First-principles data

Task: estimate the MACE-MPA-0 (machine-learned potential) result for CeTi2Si2Sb (P4mm) (remark: without LO-TO splitting).
Answer: highest phonon wavenumber at q = 0 (without LO–TO splitting) 285 1/cm

Task: estimate the PBE result for ordered Ge₀.₃₇₅Si₀.₆₂₅ (R3m).
Answer: ΔEf 0.02 eV atom⁻¹

Q: What does SevenNet-l3i5 (machine-learned potential) give for TiInO₃ (R3c)?
A: The frequency of the lowest Γ-point optical mode (negative values denote imaginary frequencies) is -142.7 1/cm.

Q: What does PBEsol give for Fe₃Li₃Se₄ (Cm) (remark: not the ground state)?
A: The d_avg (Li site to first-shell neighbours) is 2.716 Å.